We ran HSE on C on O's site next to Ga on Al's site in α-Al2O3 in R-3c (in its lowest form at each charge) (remark: not checked against measurements) and found that its relaxation volume for q = -1, EF at the VBM is 9.7 Å^3 and its relaxation volume in charge state -1 with the Fermi level at the conduction band minimum is 1.5 Å^3.